## α-cristobalite SiO₂(101) with a single-silanol density of 4.9 nm⁻², band of the symmetric C-H stretch of CH3 bonded to N (2 modes per cell) at the reacting site after the step O-SiMe3* + Sn(NMe2)4 → O-Sn(NMe2)3* + SiMe3(NMe2) (earlier: SiMe3(NMe2) binds at O-H and loses NMe2 as HNMe2), supercell cross-section 1.6 nm²
r2SCAN+rVV10 results
remark: the product may have lower forms
mean length of the stretching bonds: 1.098 Å
Cartesian force constant between the bond's two atoms (along the bond): 28.2 eV/Å²